orthorhombic Cu2SiS3 (Cmc21, No. 36), (110) face, 16.3 Å thick film / HSE06 / ionization potential (IP): 6.00 eV
monoclinic AuKCl2 (C2/m, No. 12), (100) face, 4.1 Å thick film / LDA / calculated band gap: 3.74 eV